Simulation summary

PBEsol run on rhombohedral Cd4HgSSe4 [R3m] finished: isotropic shear modulus μ (Hill approximation) = 15.03 GPa, Hill Young's modulus EH = 41.22 GPa, c11 = 78.37 GPa, c12 = 43.83 GPa, c13 = 38.33 GPa, c33 = 83.71 GPa
PBEsol run on TiCuSb [P63/mmc], (10-10) surface, 7.8 Å film finished: work function = 4.32 eV
PBE run on orthorhombic SiGe [Pmm2], C_Ge (site 3 of 4), 1 in 12 (remark: doubtful: it includes the strain energy of another functional's geometry) finished: substitution energy = 1.62 eV
PET-OMAD-S (machine-learned potential) run on tetragonal Na2SrGeS4 [I-42m] finished: formation enthalpy = -1.17 eV atom⁻¹
r2SCAN run on rhombohedral Al2PAs [R3m], (11-20) facet, 7.9 Å film finished: ionization potential (IP) = 5.84 eV
PBE run on beta-Si3N4 [P63/m], Sb substituting for Si, 1 in 12 finished: lattice parameter a = 7.791 Å, c lattice constant = 2.986 Å, average of the 4 shortest interatomic distances from the doping site = 2.051 Å, per-atom volume change ΔV/V0 = 4.598 %
PBEsol run on Pt2GeSi, (001) film, about 7 Å thick (on the ordered crystal's own axes), with Sn for the outermost Ge finished: mean nearest-neighbour (NN) spacing = 2.426 Å, thickness excluding van der Waals radii = 6.339 Å, nearest-neighbour separation between a substitutional atom and the host film = 2.759 Å
PBEsol run on fluorite-type Al2Cu [Fm-3m], (110) facet, 4.1 Å film finished: mean nearest-neighbour (NN) spacing = 2.464 Å, film thickness t from the outermost nuclear positions = 2.094 Å, separation of the closest pair of atoms = 2.464 Å
rev-vdW-DF2 run on HfTiS2Se2, Bi substituting for Hf in a sheet, 25% Bi (remark: doubtful) finished: work function = 5.97 eV
MACE-MPA-0 (machine-learned potential) run on HfTaS2Te2, neutral Te vacancy in a sheet, 36-atom cell, from the pure elements finished: formation energy E_f = 1.85 eV
r2SCAN+D4 run on cubic potassium hexafluorosilicate, (110) facet, 8.6 Å film finished: EA = 0.88 eV
LDA run on Sn2Se3S, sheet finished: ionization potential (IP) = 6.23 eV